Computed values

IrPt3Si2(010) surface (Pmn21)
functional: DFT-r2SCAN
surface energy γ: 1.82 J/m2

Mn4ScN5 (P3m1), (01-13) surface
functional: DFT-r2SCAN
surface energy γ: 1.24 J/m2